Crystal	Space group	Case	Functional	Energy relative to the R-3c structure [meV/atom]
carbon dioxide	#136	starting from the P41212 structure	r²SCAN+rVV10	-0.97